First-principles data

NaAlSeS in Pna2<sub>1</sub>, No. 33 was studied in r2SCAN, where its calculated E<sub>g</sub> equals 3.76 eV.

Within HSE06, ScSF in Pmmn, No. 59 is found to have a calculated E<sub>g</sub> of 2.67 eV.